* Cu2C2N2SeS (Pm, #6): DFT (PBEsol) theoretical bandgap 1.97 eV